The Li–C complex (Li_Al–C_N) in wurtzite AlN [P6₃mc, No. 186] (in the q = -1 charge state) was studied in r²SCAN, where its average Bader charge of 3 N atoms 2.4 Å from the defect center equals -2.31 e, its average Bader charge of 3 Al atoms 2.5 Å from the defect center equals 2.37 e, its average Bader charge of 5 Al atoms 3.2 Å from the defect center equals 2.40 e, its average Bader charge of 3 Al atoms 3.8 Å from the defect center equals 2.39 e, its average Bader charge of 4 N atoms 3.9 Å from the defect center equals -2.36 e and its Bader charge of one Al atom 4.1 Å from the defect center equals 2.40 e.

A surface N atom (bonded to 2 H and Si, and to Fe of the adsorbate; donating an H bond to N; level with the adsorbate-free surface's top heavy atom) beside the adsorbed product of the step Fe(CO)5 → Fe(CO)4* + CO on NH₂- and NH-covered beta-phase Si₃N₄(0001) (6.0 and 6.0 per nm², respectively) (surface coverage 0.67 nm⁻²) was studied in r2SCAN on r2SCAN+rVV10 geometries (remark: the product may have lower forms), where its Bader charge on N in the ground state equals -1.54 e.

The C–Al complex (C_B–Al_B) in h-BN [P6₃/mmc, No. 194] (at the measured lattice, charge +1, atom: N with 1 C at 1.33 Å, 1 B at 1.46 Å and 1 Al at 1.80 Å, 1.3 Å from the defect) was studied in r²SCAN, where its ground-state Bader charge of N equals -1.85 e and its defect-induced change in the Bader charge on nitrogen equals 0.37 e.

An N atom (in C2H6N; bonded to 2 C, and to 2 Zn of the surface) of the adsorbed product of the step Sn(NMe2)4 → Sn(NMe2)3* + NMe2* on clean (101̄0) surface of wurtzite ZnO (surface coverage 0.75 nm⁻²) was studied in r2SCAN on r2SCAN+rVV10 geometries (remark: the product may have lower forms), where its Bader charge on N in the ground state equals -1.19 e, its net Bader charge of the core-ionized nitrogen atom, core-hole charge included equals -1.18 e and its adsorbate Bader electron gain in the core-hole state (overstates charge transfer) equals 0.36.

Within r2SCAN on r2SCAN+rVV10 geometries, an N atom (in C6H19HfN3; bonded to 2 C and Hf, and to Hf of the surface) of reacted Hf(NMe2)4 (split into C6H19HfN3 (with H from the slab, on Hf and O) and C2H7N (with H from the slab, with no bond to the surface)) on (1̄11)-oriented monoclinic HfO₂ with a hydroxylated surface holding 2.3 terminal OH, 2.3 bridged OH and 2.3 H₂O per square nanometre (surface coverage 0.76 nm⁻²) (remark: other products may be lower) is found to have a Bader charge on N in the ground state of -1.31 e, a net Bader charge of the core-ionized nitrogen atom, core-hole charge included of -1.21 e and an adsorbate Bader electron gain in the core-hole state (overstates charge transfer) of 0.22.

Within r2SCAN on r2SCAN+rVV10 geometries, an N atom (bonded to 2 C and Hf, and to Ta of the surface; N-C 1.47 to 1.49 Å, N-Hf 2.28 Å, N-surface Ta 2.32 Å; one of 2 alike) of intact adsorbed Hf(NEtMe)4 on clean (100) facet of the cubic polymorph of TaN (distorted structure) (surface coverage 0.65 nm⁻²) (remark: the thin slab distorts; the surface is metastable, as it has a lower form; the hole is probably overscreened in this small cell) is found to have a net Bader charge of the core-ionized nitrogen atom, core-hole charge included of -1.20 e and an adsorbate Bader electron gain in the core-hole state (overstates charge transfer) of 0.56.